{"compound": "α-cristobalite SiO2(101) with 4.9 single silanols per nm²", "system": "C atom (in C6H17N2OZr; bonded to 3 H and C; one of 2 alike) of the adsorbed product of the step O-Zr(NEtMe)3* + H2O → O-Zr(NEtMe)2(OH)* + HNEtMe (earlier: Zr(NEtMe)4 binds at O-H and loses NEtMe as HNEtMe), coverage 0.61 per nm²", "method": "r²SCAN+rVV10", "remark": "the product may have lower forms", "bond length C-H [Å]": 1.09, "bond length C-C [Å]": 1.53, "height above the adsorbate-free surface's top heavy atom [Å]": 1.7}